At the r2SCAN meta-GGA level, BBaBiO₄(101) in Pnma (2 O termination above O) shows an energy of filled surface states above the top of the valence band of 0.30 eV and a mean in-plane tensile surface stress of 0.4 N/m.